Simulation summary

ordered MnS0.5Se0.5 (P-6m2, No. 187), at 15 GPa by PBE (remark: doubtful) → density of states N(E) averaged over approximately EF ± 0.2 eV 0.349 states/eV per atom
GeNiPt3Si3 (Pm, No. 6), +0.8% isotropic strain within the (001) plane by r2SCAN → density of states N(E) averaged over approximately EF ± 0.2 eV 0.269 states/eV per atom
Co2InGe (Fm-3m) by r2SCAN → density of states N(E) averaged over approximately EF ± 0.2 eV 0.369 states/eV per atom, ⟨vF⟩ 5.851 10⁵ m/s, spin polarisation of the electronic states near the Fermi level -2.11 %, maximum local spin moment 0.955 μ_B
BaCu2PAs (P4mm) by PBEsol (remark: doubtful) → density of states N(E) averaged over approximately EF ± 0.2 eV 0.626 states/eV per atom